DFT results

Nb-doped t-Hf0.5Zr0.5O2 (P42/nmc) with 12.5% of cation sites substituted and 3.12% of cation sites vacant for charge compensation (stress-free, one quasi-random Zr14Hf13Nb4O64 cell) was studied in r2SCAN+rVV10 (remark: the tetragonal cell is distorted, and is tetragonal only on average), where its average Bader charge per Nb atom equals 2.86 e, its average Bader charge per Hf atom equals 2.75 e, its average Bader charge per Zr atom equals 2.69 e and its average Bader charge per O atom equals -1.33 e.

Within r2SCAN+rVV10, polar orthorhombic (Pca21) ZrO2 with Nb on 12.5% of the cation sites and N on 6.25% of the anion sites (stress-free, one quasi-random Zr28Nb4O60N4 cell) is found to have an average Bader charge per Nb atom of 2.76 e, an average Bader charge per Zr atom of 2.68 e, an average Bader charge per O atom of -1.33 e and an average Bader charge per N atom of -1.54 e.

Within r2SCAN+rVV10, the tetragonal (P42/nmc) phase of Hf0.5Zr0.5O2 with cation-site Nb on 12.5% of cation sites and anion-site N on 6.25% of anion sites (stress-free, one quasi-random Hf14Zr14Nb4O60N4 cell) is found to have an average Bader charge per Nb atom of 2.72 e, an average Bader charge per Hf atom of 2.73 e, an average Bader charge per Zr atom of 2.69 e, an average Bader charge per O atom of -1.34 e and an average Bader charge per N atom of -1.55 e.